## Fd-3m PrMg2(100) on Imma Zn2SnO4(001) [spinel (100)]
r2SCAN+rVV10 results
remark: this method failed a lab check: work of separation
work of separation: 3.40 J/m²

## AlInAs<sub>2</sub>(112) [zincblende (110)]/CdSnAs<sub>2</sub>(110) heterojunction, lattice match 3
r2SCAN+rVV10 results
remark: not checked against measurements
valence offset (film less substrate): -0.24 eV
conduction offset (film less substrate): 0.89 eV

## a-P<sub>0.6</sub>Ti<sub>0.4</sub>O<sub>2.3</sub>/GaN interface
r2SCAN with hybrid band edges results
remark: a learned potential made the glass; this method failed a lab check: barrier for electrons
electron barrier: 1.825 eV

## Pm-3m FeCo(110) on P-43m Cu3TaSe4(110)
r2SCAN+rVV10 results
shortest distance across: 2.43 Å
interface dipole: -0.94 eV

## Ti<sub>2</sub>AlC(0001) on LaBi(100)
r2SCAN+rVV10 results
work of separation: 2.18 J/m²
shortest distance across: 2.72 Å
contact potential: 0.95 eV

## CuInS<sub>2</sub>(110) on HfGeTe<sub>4</sub>(010)
r2SCAN+rVV10 results
work of separation: 0.33 J/m²
shortest distance across: 3.02 Å
interface dipole: 0.55 eV

## HoTe(100) on TiS<sub>2</sub>(0001)
r2SCAN+rVV10 results
shortest distance across: 2.55 Å
interface dipole: -2.51 eV

## ruthenium diboride-structured RuB<sub>2</sub>(110)–Ni(111) interface
r2SCAN+rVV10 results
remark: this method failed its lab check
work of separation: 4.32 J/m²
work of adhesion (at most twice the metal's surface energy): 4.32 J/m²
contact angle: 42 degrees

## Hf<sub>5</sub>Si<sub>3</sub> on a Si(100) substrate, with interfacial Y
DFT-r2SCAN results
interface energy: 0.60 J/m²

## HfO<sub>2</sub>(100) (polar orthorhombic hafnia type)–W(110) interface
r2SCAN+rVV10 results
spacing: 1.52 Å

## HfSeS/ZrS<sub>2</sub> heterobilayer
r2SCAN+rVV10 with HSE06 band edges results
remark: this method failed a lab check: barrier for holes
hole barrier from the lower sheet into the upper: -0.847 eV

## B<sub>13</sub>C<sub>2</sub>(0001) on InGaN<sub>2</sub>(010) [wurtzite (10-10)]
r2SCAN+rVV10 results
remark: this method failed a lab check: work of separation
work of separation: 3.44 J/m²

## PtSn<sub>2</sub> on a diamond(111) substrate
r2SCAN with HSE06 band edges results
remark: this method failed its lab check
electron barrier: 3.98 eV
hole barrier: 1.32 eV

## crystalline Ta on amorphous Al2O3 with 4.5 O/nm² between them
r2SCAN with HSE06 band edges results
remark: a learned potential made the glass; doubtful
hole barrier: 4.296 eV

## ZrSeS/MoTe<sub>2</sub> heterobilayer
r2SCAN+rVV10 results
binding energy: 15.68 meV/Å²
spacing: 3.54 Å
interface dipole: 0.198 eV

## TiO<sub>2</sub>(101) (anatase type)–Rh(111) interface
r2SCAN+rVV10 results
remark: this method failed a lab check: a work of adhesion's change between two substrates
work of separation: 1.16 J/m²
work of adhesion (at most twice the metal's surface energy): 1.16 J/m²
contact angle: 124 degrees